compound  space group  system  method  remark  V/N [Å^3/atom]
TaLaBa$_{2}$S$_{6}$  No. 148  -  r2SCAN+D3(BJ)  -  26.8
GaIn$_{3}$Mg$_{2}$O$_{8}$  No. 166  biaxial ε$_{∥}$ = -3.6%, (11$\bar{2}$0) plane  r2SCAN meta-GGA  -  11.7
Zn$_{3}$Mg$_{2}$S$_{4}$Te  No. 160  biaxial ε$_{∥}$ = +0.75%, (0001) plane  DFT-LDA  -  22.2
BaHOI  P63mc  -  MACE-MPA-0 (machine-learned potential)  -  27.0
Al$_{3}$ZnCa$_{3}$Ge$_{2}$  No. 189  -  DFT (PBEsol)  -  20.3
AgNa$_{2}$RbO$_{2}$  No. 58  -  DFT (PBEsol)  -  18.8
NaGeO$_{6}$I  No. 149  -  DFT-LDA  -  12.4
SiCO$_{4}$  No. 1  -  r2SCAN meta-GGA  -  11.8
MoZrSe$_{3}$Te  No. 156  at a pressure of 4 GPa  r2SCAN+rVV10  -  22.1
tritin tetroxide (Sn$_{3}$O$_{4}$)  No. 55  -  AM05  doubtful: it relaxed to a cell whose proportions differ from the given one's by over 8%  15.9
CuRu$_{2}$Nb  No. 123  -  MACE-MPA-0 (machine-learned potential)  doubtful: it relaxed to a cell whose proportions differ from the given one's by over 8%  14.4
Mo$_{3}$Ta  No. 63  -  EAM (force field)  -  16.1
BaSrSn<sub>2</sub>N<sub>4</sub>  I-4  under uniaxial strain of -1% in the [110] direction  r2SCAN+rVV10  -  17.5
InAuNi  No. 74  -  BLYP  -  20.4
Ga$_{2}$InScN$_{4}$  No. 12  -  HISS  -  10.4
ZnNiPdCa$_{2}$  No. 44  biaxial ε$_{∥}$ = +1.5%, (001) plane  DFT (PBEsol)  -  19.9